First-principles data

1. double perovskite Ba<sub>2</sub>CaO<sub>6</sub>Os: PBE computed E<sub>g</sub> 0.00 eV